Simulation summary

F8 Si1 Sr2 (C2/m) (+2% axial strain in the [001] direction) was studied in r2SCAN+D4, where its mean atomic volume equals 14.2 Å³/atom. Within PBE0+SOC, BiGaF6 (R-3) is found to have a mean atomic volume of 16.4 Å³/atom.